Simulation summary

* tetragonal Mg$_{2}$YSnN (P4/mmm, no. 123): GGA-PBEsol density of states within about 0.2 eV of the Fermi level 0.103 states/eV per atom, shear modulus (Hill average) 66.79 GPa, Young's modulus (Hill average) 159.7 GPa, elastic constant C11 142.8 GPa, elastic constant C12 68.23 GPa, elastic constant C13 39.28 GPa
* YHfIr2Al (I-4m2): HSEsol density of states within about 0.2 eV of the Fermi level 0.537 states/eV per atom
* cubic Hf$_{2}$CrPd (Fm$\bar{3}$m, no. 225): HSE06 density of states within about 0.2 eV of the Fermi level 0.430 states/eV per atom, mean Fermi velocity 3.161 10⁵ m/s, shear modulus (Hill average) 66.50 GPa, Young's modulus (Hill average) 174.8 GPa, elastic constant C11 285.3 GPa, elastic constant C12 92.07 GPa
* orthorhombic Ba$_{2}$Au$_{2}$Sn (Immm, no. 71), -3% biaxial strain parallel to (100): r²SCAN density of states within about 0.2 eV of the Fermi level 0.297 states/eV per atom, energy relative to the unstrained cell 11.52 meV/atom, mean in-plane stress, positive in tension -2.124 GPa